Formula; Space group; Functional; Result
Sr6TeSe5; No. 12; r2SCAN+rVV10; volume per atom 31.5 Å3/atom
Y10Ga3As3; No. 189; r²SCAN; "size of the As NMR quadrupolar coupling CQ 45.8 MHz; highest-frequency As NQR line 23.7 MHz"
Ba4MgAg3; No. 25; r²SCAN; "Bader partial charge averaged over Ba sites 1.04 e; Bader partial charge averaged over Mg sites -0.14 e; Bader partial charge averaged over Ag sites -1.34 e"
ZnMnSnO4; P4122; r2SCAN+U; hole effective mass along c 27 m_e